Calculated properties

Formula, Symmetry, System, Functional, Remark, Result
Bi₂Sb₂Se₃STe₂, "Cm, no. 8", -, PBEsol+D3(BJ), doubtful, directional harmonic mean hole mass ⟨1/mh*⟩⁻¹ 0.145 mₑ
PbSi₂C₃, "Imm2, no. 44", -, GGA-PBE, -, directional harmonic mean hole mass ⟨1/mh*⟩⁻¹ 0.841 mₑ
cubic perovskite CsCdF3, Pm-3m, -, GGA-PBEsol, doubtful, directional harmonic mean hole mass ⟨1/mh*⟩⁻¹ 1.051 mₑ
Li₇NbO₆, "R3, no. 146", +1% (0001) biaxial strain, GGA-PBEsol, -, directional harmonic mean hole mass ⟨1/mh*⟩⁻¹ 1.198 mₑ; strain energy per atom 1.002 meV per atom; avg. in-plane stress (+ = tension) 1.702 GPa